Calculated properties

Task: estimate the collision-limit rate theory on ωB97M-V//ωB97X-D3(BJ) result for the gas-phase ligand-exchange reaction Ta(CH3O)5 + Zn(C2H5)2 → Ta(C2H5)(CH3O)4 + Zn(C2H5)(CH3O) (remark: not checked against measurements; no saddle was found, and the real rate may be far lower).
Answer: log₁₀ of an upper limit to the reaction efficiency per collision at 100 °C in the high-pressure limit -9.8, log₁₀ of an upper limit to the reaction efficiency per collision at 200 °C in the high-pressure limit -7.6, log₁₀ of an upper limit to the reaction efficiency per collision at 300 °C in the high-pressure limit -6.1 and log₁₀ of an upper limit to the reaction efficiency per collision at 400 °C in the high-pressure limit -5.1

Task: estimate the collision-limit rate theory on ωB97M-V//ωB97X-D3(BJ) result for the gas-phase ligand-exchange reaction ScBr3 + GeH4 → ScHBr2 + GeH3Br (remark: not checked against measurements; no saddle was found, and the real rate may be far lower).
Answer: log₁₀ of an upper limit to the reaction efficiency per collision at 100 °C in the high-pressure limit -18.2, log₁₀ of an upper limit to the reaction efficiency per collision at 200 °C in the high-pressure limit -14.0, log₁₀ of an upper limit to the reaction efficiency per collision at 300 °C in the high-pressure limit -11.2 and log₁₀ of an upper limit to the reaction efficiency per collision at 400 °C in the high-pressure limit -9.2

Task: estimate the collision-limit rate theory on ωB97M-V//ωB97X-D3(BJ) result for the gas-phase protolysis Cu(P(CH3)3)(acac) + HCOOH → Cu(P(CH3)3)(HCOO) + Hacac (Hacac: acetylacetone (enol), acac: acetylacetonate) (remark: this method missed its lab check on rates; no saddle was found, and the real rate may be far lower).
Answer: log₁₀ of an upper limit to the reaction efficiency per collision at 100 °C in the high-pressure limit -0.3, log₁₀ of an upper limit to the reaction efficiency per collision at 200 °C in the high-pressure limit -0.2, log₁₀ of an upper limit to the reaction efficiency per collision at 300 °C in the high-pressure limit -0.2 and log₁₀ of an upper limit to the reaction efficiency per collision at 400 °C in the high-pressure limit -0.1